## a bilayer of H-WSeTe (Se-W-Te from the bottom) in AbA BaB stacking, sites lettered from the bottom, anions in capitals
LDA results
remark: not checked against measurements
VBM relative to the vacuum level above: -4.352 eV
EC − E_vac,top: -3.458 eV

## monolayer HfS2 supported by a polar CuGaP2Se6 monolayer, (√3×√3)R30° on (1×1), polar layer strained to fit, with HfS2 on its Cu-bearing face and its dipole pointing toward that face
r2SCAN+rVV10 results
remark: not checked against measurements
VBM relative to the vacuum level above, at Γ of the folded supercell Brillouin zone: -5.653 eV
layer 1 contribution to the VBM (layers counted from the bottom): 100 %
layer 2 contribution to the VBM (layers counted from the bottom): 0.00 %
CBM at supercell M, relative to the vacuum level on the upper side: -5.118 eV
layer-projected weight of the conduction band minimum (CBM) on layer 1 from the bottom: 1 %
layer-projected weight of the conduction band minimum (CBM) on layer 2 from the bottom: 99 %

## 3-layer stack of α-In2Se3-type In2S3 (fourfold side down) in AbBcA BaAcB AbBcA stacking, bottom-up stacking notation, uppercase anions
rev-vdW-DF2 with spin-orbit coupling results
remark: not checked against measurements; rough, as the gap is nearly or fully closed
VBM vs. upper vacuum level (at 0.29 of Γ→M): -7.191 eV
layer 1 contribution to the VBM (layers counted from the bottom): 0.00 %
layer 2 contribution to the VBM (layers counted from the bottom): 0.00 %
layer 3 contribution to the VBM (layers counted from the bottom): 100 %
vacuum-aligned CBM at fractional position 0.11 along Γ→K (top-side vacuum reference): -7.232 eV
layer-projected weight of the conduction band minimum (CBM) on layer 1 from the bottom: 1 %

## monolayer GaSe-type InS on a polar monolayer of α-In2Se3-type In2S3, 1×1 on 1×1 cells, the polar layer strained to fit, the polar layer's dipole towards GaSe-type InS, which lies on its fourfold side
rev-vdW-DF2 with spin-orbit coupling results
remark: not checked against measurements
VBM vs. upper vacuum level (at 0.29 of Γ→M): -5.753 eV
layer 1 contribution to the VBM (layers counted from the bottom): 100 %
layer 2 contribution to the VBM (layers counted from the bottom): 0.00 %
E_CBM(Γ) − E_vac (top side): -4.964 eV
layer-projected weight of the conduction band minimum (CBM) on layer 1 from the bottom: 33 %
layer-projected weight of the conduction band minimum (CBM) on layer 2 from the bottom: 67 %

## R-type (parallel) bilayer GaSe with the stacking sequence AbbA BccB, at 4 GPa vertical pressure, sites listed from the bottom up, capitals for anions
optB86b-vdW results
remark: not checked against measurements
VBM relative to the vacuum level above: -5.416 eV
EC − E_vac,top: -4.207 eV

## bilayer of SnSSe (S-Sn-Se from the bottom) on SnS2 in AbC AcB stacking, anion positions in capital letters, lowest plane first, strained to remove the lattice mismatch
rev-vdW-DF2 with spin-orbit coupling results
remark: not checked against measurements
zone-center VBM energy with the top-side vacuum level set to zero: -5.901 eV
layer 1 contribution to the VBM (layers counted from the bottom): 0.00 %
layer 2 contribution to the VBM (layers counted from the bottom): 100 %
M-point conduction-band minimum (CBM) measured from the upper-surface vacuum level: -5.339 eV
layer-projected weight of the conduction band minimum (CBM) on layer 1 from the bottom: 27 %
layer-projected weight of the conduction band minimum (CBM) on layer 2 from the bottom: 73 %

## bilayer of WSiGeN4 (N-Ge-N-W-N-Si-N from the bottom) on WSi2N4 in AbBcBbA BcCaCcB stacking, anion positions in capital letters, lowest plane first, strained to remove the lattice mismatch
LDA results
remark: not checked against measurements
VBM relative to the vacuum level above: -4.568 eV
EC − E_vac,top: -3.408 eV

## monolayer of SnS-type Ge2SSe whose upper sublayer holds Ge and S and whose lower sublayer holds Ge and Se, structure relaxed starting from a polar configuration
LDA results
remark: not checked against measurements
VBM relative to the vacuum level above: -4.524 eV
EC − E_vac,top: -3.562 eV

## a 4-layer stack of MoSi2N4 in AbBcBbA BcCaCcB CaAbAaC BcCaCcB stacking, sites lettered from the bottom, anions in capitals
r2SCAN+rVV10 results
remark: not checked against measurements
zone-center VBM energy with the top-side vacuum level set to zero: -5.323 eV
layer 1 contribution to the VBM (layers counted from the bottom): 89 %
layer 2 contribution to the VBM (layers counted from the bottom): 11 %
layer 3 contribution to the VBM (layers counted from the bottom): 0.00 %
layer 4 contribution to the VBM (layers counted from the bottom): 0.00 %
K-point conduction-band minimum (CBM) measured from the upper-surface vacuum level: -3.692 eV

## an SnS-type monolayer of Sn2STe (Sn and S above, Sn and Te below), relaxed from a polar start
r2SCAN+rVV10 results
remark: not checked against measurements
EV − E_vac(top) at 0.82 along Γ→X: -4.350 eV
vacuum-aligned CBM at fractional position 0.89 along Γ→Y (top-side vacuum reference): -3.291 eV

## a parallel bilayer of H-WTe2 on GaS in AbbA CaC stacking, sites lettered from the bottom, anions in capitals, strained to a common lattice
rev-vdW-DF2 with spin-orbit coupling results
remark: not checked against measurements
VBM at K relative to the vacuum level above: -4.683 eV
layer 1 contribution to the VBM (layers counted from the bottom): 0.00 %
layer 2 contribution to the VBM (layers counted from the bottom): 100 %
K-point conduction-band minimum (CBM) measured from the upper-surface vacuum level: -3.966 eV
layer-projected weight of the conduction band minimum (CBM) on layer 1 from the bottom: 0.00 %
layer-projected weight of the conduction band minimum (CBM) on layer 2 from the bottom: 100 %

## a bilayer of GaSe-type Ga2SSe (S-Ga-Ga-Se from the bottom) on GaS in AbbA CbbC stacking, sites lettered from the bottom, anions in capitals, strained to a common lattice
r2SCAN+rVV10 results
remark: not checked against measurements
valence-band maximum (VBM) energy referenced to the upper vacuum level, at a fraction 0.14 of the path from Γ to K: -5.908 eV
layer 1 contribution to the VBM (layers counted from the bottom): 52 %
layer 2 contribution to the VBM (layers counted from the bottom): 48 %
M-point conduction-band minimum (CBM) measured from the upper-surface vacuum level: -3.613 eV
layer-projected weight of the conduction band minimum (CBM) on layer 1 from the bottom: 64 %
layer-projected weight of the conduction band minimum (CBM) on layer 2 from the bottom: 36 %

## parallel bilayer of H-WTe2 on SnS2 in AbC AbA stacking, anion positions in capital letters, lowest plane first, strained to remove the lattice mismatch
LDA results
remark: not checked against measurements; rough, as the gap is nearly or fully closed
VBM relative to the vacuum level above: -5.034 eV
EC − E_vac,top: -4.934 eV

## GaInSeTe2 in a single α-In2Se3-type layer with bottom-up stacking Te, Ga, Se, In, Te, geometry optimized from a polar guess, CN 4 metal at the bottom and CN 6 metal at the top
r2SCAN+rVV10 results
remark: not checked against measurements
zone-center VBM energy with the top-side vacuum level set to zero: -5.600 eV
E_CBM(Γ) − E_vac (top side): -4.882 eV

## bilayer of GaSe-type GaInS2 (S-In-Ga-S from the bottom) on ZrS2 in AbC AbbA stacking, anion positions in capital letters, lowest plane first, strained to remove the lattice mismatch
rev-vdW-DF2 with spin-orbit coupling results
remark: not checked against measurements
valence-band maximum (VBM) energy referenced to the upper vacuum level, at a fraction 0.24 of the path from Γ to K: -6.190 eV
layer 1 contribution to the VBM (layers counted from the bottom): 35 %
layer 2 contribution to the VBM (layers counted from the bottom): 65 %
M-point conduction-band minimum (CBM) measured from the upper-surface vacuum level: -5.084 eV
layer-projected weight of the conduction band minimum (CBM) on layer 1 from the bottom: 99 %
layer-projected weight of the conduction band minimum (CBM) on layer 2 from the bottom: 1 %

## a bilayer of GaSe-type Ga2SSe (S-Ga-Ga-Se from the bottom) on HfS2 in AbC AccA stacking, sites lettered from the bottom, anions in capitals, strained to a common lattice
LDA results
remark: not checked against measurements
VBM relative to the vacuum level above: -5.978 eV
EC − E_vac,top: -5.181 eV

## bilayer of GaSe-type Ga2SSe (S-Ga-Ga-Se from the bottom) on ZrS2 in AbC AbbA stacking, anion positions in capital letters, lowest plane first, strained to remove the lattice mismatch
r2SCAN+rVV10 results
remark: not checked against measurements
valence-band maximum (VBM) energy referenced to the upper vacuum level, at a fraction 0.17 of the path from Γ to K: -6.037 eV
layer 1 contribution to the VBM (layers counted from the bottom): 12 %
layer 2 contribution to the VBM (layers counted from the bottom): 88 %
M-point conduction-band minimum (CBM) measured from the upper-surface vacuum level: -5.061 eV
layer-projected weight of the conduction band minimum (CBM) on layer 1 from the bottom: 99 %
layer-projected weight of the conduction band minimum (CBM) on layer 2 from the bottom: 1 %

## WSe2 multilayer of 6 layers stacked AbA/CaC/BcB/CaC/AbA/BcB from the bottom up, bottom-up stacking notation, uppercase anions
rev-vdW-DF2 with spin-orbit coupling results
remark: not checked against measurements
VBM at K relative to the vacuum level above: -5.085 eV
layer 1 contribution to the VBM (layers counted from the bottom): 0.00 %
layer 2 contribution to the VBM (layers counted from the bottom): 0.00 %
layer 3 contribution to the VBM (layers counted from the bottom): 0.00 %
layer 4 contribution to the VBM (layers counted from the bottom): 0.00 %
layer 5 contribution to the VBM (layers counted from the bottom): 1 %

## AbC BcA-stacked PtSSe/PtSe2 heterobilayer with PtSSe on top, ordered S-Pt-Se from the bottom, anion positions in capital letters, lowest plane first, strained to remove the lattice mismatch
rev-vdW-DF2 results
remark: not checked against measurements
VBM relative to the vacuum level above: -5.096 eV
EC − E_vac,top: -4.450 eV

## CuScP2Se6 (monolayer, CuInP2S6-type), P up, relaxed from a polar starting geometry
HSE06 on r2SCAN+rVV10 geometries results
remark: not checked against measurements; another form is lower than the polar one
VBM at K relative to the vacuum level above: -6.200 eV
K-point conduction-band minimum (CBM) measured from the upper-surface vacuum level: -3.777 eV

## bilayer of H-WSTe (S-W-Te from the bottom) in AbA BcB stacking, bottom-up stacking notation, uppercase anions
LDA results
remark: not checked against measurements
VBM relative to the vacuum level above: -3.509 eV
EC − E_vac,top: -3.286 eV

## parallel GaSe-type InS/SnSe2 heterobilayer (InS on top) in AbC/BccB stacking, anion positions in capital letters, lowest plane first, strained to remove the lattice mismatch
LDA results
remark: not checked against measurements
VBM relative to the vacuum level above: -6.155 eV
EC − E_vac,top: -5.473 eV

## 6L MoS2 (AbA/BcB/CaC/AbA/CaC/BcB), bottom-up stacking notation, uppercase anions
r2SCAN+rVV10 results
remark: not checked against measurements
zone-center VBM energy with the top-side vacuum level set to zero: -5.435 eV
layer 1 contribution to the VBM (layers counted from the bottom): 1 %
layer 2 contribution to the VBM (layers counted from the bottom): 8 %
layer 3 contribution to the VBM (layers counted from the bottom): 27 %
layer 4 contribution to the VBM (layers counted from the bottom): 41 %
layer 5 contribution to the VBM (layers counted from the bottom): 21 %

## bilayer of BiTeBr (Te-Bi-Br from the bottom) on BiTeBr (Br-Bi-Te from the bottom) in AcB CbA stacking, bottom-up stacking notation, uppercase anions
HSE06 on r2SCAN+rVV10 geometries results
remark: not checked against measurements
zone-center VBM energy with the top-side vacuum level set to zero: -6.628 eV
layer 1 contribution to the VBM (layers counted from the bottom): 50 %
layer 2 contribution to the VBM (layers counted from the bottom): 50 %
E_CBM(Γ) − E_vac (top side): -4.797 eV
layer-projected weight of the conduction band minimum (CBM) on layer 1 from the bottom: 50 %
layer-projected weight of the conduction band minimum (CBM) on layer 2 from the bottom: 50 %

## bilayer van der Waals heterostructure of MgCl2 on SnS2 in the antiparallel AbC BaC configuration, anion positions in capital letters, lowest plane first, strained to remove the lattice mismatch
optB86b-vdW results
remark: not checked against measurements
VBM relative to the vacuum level above: -6.762 eV
EC − E_vac,top: -5.276 eV

## a bilayer of BiTeCl (Te-Bi-Cl from the bottom) on BiTeCl (Cl-Bi-Te from the bottom) in AcB CbA stacking, sites lettered from the bottom, anions in capitals
optB86b-vdW results
remark: not checked against measurements
VBM relative to the vacuum level above: -6.587 eV
EC − E_vac,top: -5.191 eV

## H-WTe2 monolayer on polar monolayer Ga2S3 with the α-In2Se3 structure, 1×1 on 1×1 cells, the polar layer strained to fit, the polar layer's dipole towards H-WTe2, which lies on its fourfold side
HSE06 on r2SCAN+rVV10 geometries results
remark: not checked against measurements
VBM at K relative to the vacuum level above: -5.007 eV
layer 1 contribution to the VBM (layers counted from the bottom): 0.00 %
layer 2 contribution to the VBM (layers counted from the bottom): 100 %
K-point conduction-band minimum (CBM) measured from the upper-surface vacuum level: -3.528 eV
layer-projected weight of the conduction band minimum (CBM) on layer 1 from the bottom: 0.00 %
layer-projected weight of the conduction band minimum (CBM) on layer 2 from the bottom: 100 %

## bilayer of GaSe-type GaInSe2 (Se-In-Ga-Se from the bottom) on ZrSe2 in AbC AbbA stacking, anion positions in capital letters, lowest plane first, strained to remove the lattice mismatch
rev-vdW-DF2 results
remark: not checked against measurements
VBM relative to the vacuum level above: -5.613 eV
EC − E_vac,top: -5.017 eV

## bilayer of GaSe-type GaInS2 (S-In-Ga-S from the bottom) on SnSe2 in AbC AbbA stacking, anion positions in capital letters, lowest plane first, strained to remove the lattice mismatch
LDA results
remark: not checked against measurements
VBM relative to the vacuum level above: -5.654 eV
EC − E_vac,top: -5.039 eV

## bilayer of GaSe-type Ga2SSe (S-Ga-Ga-Se from the bottom) in AbbA CbbC stacking, bottom-up stacking notation, uppercase anions
HSE06 on r2SCAN+rVV10 geometries results
remark: not checked against measurements
valence-band maximum (VBM) energy referenced to the upper vacuum level, at a fraction 0.17 of the path from Γ to K: -6.009 eV
layer 1 contribution to the VBM (layers counted from the bottom): 65 %
layer 2 contribution to the VBM (layers counted from the bottom): 35 %
M-point conduction-band minimum (CBM) measured from the upper-surface vacuum level: -3.403 eV
layer-projected weight of the conduction band minimum (CBM) on layer 1 from the bottom: 9 %
layer-projected weight of the conduction band minimum (CBM) on layer 2 from the bottom: 91 %

## bilayer of PtSSe (Se-Pt-S from the bottom) on H-MoTe2 in AbA BaC stacking, anion positions in capital letters, lowest plane first, strained to remove the lattice mismatch
HSE06 on r2SCAN+rVV10 geometries results
remark: not checked against measurements
VBM at K relative to the vacuum level above: -6.108 eV
layer 1 contribution to the VBM (layers counted from the bottom): 100 %
layer 2 contribution to the VBM (layers counted from the bottom): 0.00 %
vacuum-aligned CBM at fractional position 0.73 along Γ→K (top-side vacuum reference): -4.738 eV
layer-projected weight of the conduction band minimum (CBM) on layer 1 from the bottom: 13 %
layer-projected weight of the conduction band minimum (CBM) on layer 2 from the bottom: 87 %

## bilayer of MoSiGeN4 (N-Si-N-Mo-N-Ge-N from the bottom) in AbBcBbA BaAcAaB stacking, bottom-up stacking notation, uppercase anions
rev-vdW-DF2 with spin-orbit coupling results
remark: not checked against measurements
zone-center VBM energy with the top-side vacuum level set to zero: -5.943 eV
layer 1 contribution to the VBM (layers counted from the bottom): 2 %
layer 2 contribution to the VBM (layers counted from the bottom): 98 %
K-point conduction-band minimum (CBM) measured from the upper-surface vacuum level: -5.195 eV
layer-projected weight of the conduction band minimum (CBM) on layer 1 from the bottom: 100 %
layer-projected weight of the conduction band minimum (CBM) on layer 2 from the bottom: 0.00 %